Calculated properties

- lone Cu atom on free-standing graphene with a 4-vacancy cluster comprising one C site and its three adjacent sites: HSE06+rVV10 on r²SCAN+rVV10 geometries (remark: the same calculation in r2SCAN+rVV10 missed its lab check) binding energy at the most stable site, relative to the free atom (positive = bound) 2.20 eV, relative energy of the deepest site (zero: adatom on pristine sheet) -1.95 eV
- single K atom on freestanding graphene with a divacancy whose 4 edge carbons each bind a single H: r²SCAN+rVV10 (remark: this method missed its lab check) binding energy at the most stable site, relative to the free atom (positive = bound) 1.57 eV, transition-state energy for penetration relative to the free atom 3.13 eV, most favourable site energy per K atom relative to bulk K -0.65 eV, transition-state energy of through-layer migration, bulk potassium as reference 4.05 eV, relative energy of the deepest site (zero: adatom on pristine sheet) -0.12 eV, energy difference between the penetration transition state and an adatom on the pristine sheet, positive if the transition state is higher 4.59 eV
- lone titanium atom on a free-standing one-layer 1T-HfS₂ membrane with one missing S atom in the top face: RPBE on r²SCAN+rVV10 geometries (remark: the same calculation in r2SCAN+rVV10 missed its lab check; a site away from the opening is lower) binding energy at the most stable site, relative to the free atom (positive = bound) 4.33 eV, relative energy of the deepest site (zero: adatom on pristine sheet) -0.26 eV
- one Cr atom on free-standing pristine monolayer 1T-PtSe2: rev-vdW-DF2 on r²SCAN+rVV10 geometries (remark: the same calculation in r2SCAN+rVV10 missed its lab check) binding energy at the most stable site, relative to the free atom (positive = bound) 2.76 eV
- one In atom on free-standing graphene with a 21.8° tilt boundary of pentagons and heptagons: rev-vdW-DF2 on r²SCAN+rVV10 geometries (remark: the same calculation in r2SCAN+rVV10 missed its lab check) binding energy at the most stable site, relative to the free atom (positive = bound) 1.49 eV, transition-state energy for penetration relative to the free atom 7.44 eV, relative energy of the deepest site (zero: adatom on pristine sheet) -0.55 eV, energy difference between the penetration transition state and an adatom on the pristine sheet, positive if the transition state is higher 8.38 eV
- one Li atom on a free-standing pristine MoSe₂ monolayer with the trigonal prismatic 1H structure: RPBE on r²SCAN+rVV10 geometries (remark: the same calculation in r2SCAN+rVV10 missed its lab check) binding energy at the most stable site, relative to the free atom (positive = bound) 1.08 eV, transition-state energy for penetration relative to the free atom 1.65 eV
- Rh (rhodium metal) [No. 225], interstitial-interstitial N–O complex, 108-site cell, d(N–O) = 2.30 Å, 1 host neighbor in common, CN(N–Rh) = 4, CN(O–Rh) = 4: DFT (r2SCAN) (remark: not checked against measurements) binding energy (positive for attraction) -1.064 eV
- one Al atom on free-standing graphene with a four-atom hole (one C and its three neighbours): rev-vdW-DF2 on r²SCAN+rVV10 geometries (remark: the same calculation in r2SCAN+rVV10 missed its lab check) binding energy at the most stable site, relative to the free atom (positive = bound) 1.77 eV, transition-state energy for penetration relative to the free atom -1.81 eV, relative energy of the deepest site (zero: adatom on pristine sheet) -0.63 eV, energy difference between the penetration transition state and an adatom on the pristine sheet, positive if the transition state is higher -0.66 eV